First-principles data

## Sr2Pd3Ge [R-3m], neutral Ge vacancy, 24-atom cell, from the pure elements
DFT-r2SCAN results
E_f: 2.3 eV

## Y4Au3Al [Pmm2], neutral Y vacancy (next to 4 Al and 3 Au), 32-atom cell, from the pure elements
r2SCAN+SOC results
remark: doubtful: it includes the strain energy of another functional's geometry
E_f: 2.6 eV

## YRh3P [I4mm], neutral vacant Y site (VY), 25-atom cell, μi = μi(pure element)
DFT-HSE06 results
remark: doubtful: it includes the strain energy of another functional's geometry
E_f: 5.8 eV

## V6CrGe [Pm-3], neutral H interstitial (H_{i}), 32-atom cell, μi = μi(pure element)
AM05 results
remark: doubtful: it includes the strain energy of another functional's geometry
E_f: -0.3 eV

## H3CuZnO3Cl [P21/m], neutral vacant H site (VH) (site 1 of 2), 36-atom cell, μi = μi(pure element)
MS1 results
remark: doubtful: it includes the strain energy of another functional's geometry
E_f: 1.9 eV

## Ag2Cu7 [C2/m], neutral vacant Cu site (VCu) (next to 4 Ag and 7 Cu), Ag-rich environment, 27 atoms per supercell
r2SCAN+rVV10 results
E_f: 0.9 eV

## Mg2Zn3S4Se [Cm], neutral vacant Zn site (VZn) (next to 4 S), 30-atom cell, μi = μi(pure element)
DFT-r2SCAN results
E_f: 4.8 eV

## Y6As3TeS2 [C2/m], neutral vacant S site (VS), 36-atom cell, μi = μi(pure element)
DFT (LDA) results
remark: doubtful: it includes the strain energy of another functional's geometry
E_f: 4.9 eV

## Hf5Ti2C7 [P-1], neutral Hf vacancy (site 3 of 3), 42-atom cell, from the pure elements
PET-MAD-S 1.6 (machine-learned potential) results
E_f: 8.9 eV

## Sr2MnSi2O7 [P-421m], neutral Sr antisite on the Mn site (SrMn), 48-atom cell, μi = μi(pure element)
DFT-HSE06 results
E_f: -1.1 eV

## Pt6AuGa [P4/mmm], neutral Ga vacancy, 32-atom cell, from the pure elements
r2SCAN+SOC results
E_f: 2.3 eV

## SrRuTeO6 [P312], neutral vacant O site (VO), 27-atom cell, μi = μi(pure element)
MACE-MPA-0 (machine-learned potential) results
E_f: 2.9 eV

## In2Ga3P3S3 [Pm], neutral Ga vacancy (next to 4 P), 33-atom cell, from the pure elements
DFT-r2SCAN results
remark: doubtful
E_f: 4.9 eV

## In2B3N5 [Cm], neutral vacant N site (VN) (site 5 of 5), 30-atom cell, μi = μi(pure element)
DFT (LDA) results
remark: doubtful: it includes the strain energy of another functional's geometry
E_f: 5.4 eV

## Ru2Ir9Ni [P4/mmm], neutral Ni antisite on the Ru site (NiRu), 48-atom cell, μi = μi(pure element)
PET-OMat-S (machine-learned potential) results
E_f: 0.4 eV

## Ga5Al2As3Sb4 [Imm2], neutral Ga antisite on the Sb site (GaSb) (next to 2 Al and 2 Ga), 28-atom cell, μi = μi(pure element)
DFT-r2SCAN results
remark: doubtful
E_f: 1.6 eV